First-principles data

Pd5Au2In in I4/mmm
functional: r2SCAN meta-GGA
V/N: 16.0 Å3/atom

Ce$_2$CuO$_2$Se$_2$ in P4$_2$/nmc, tetragonal
functional: r2SCAN meta-GGA
V/N: 18.4 Å3/atom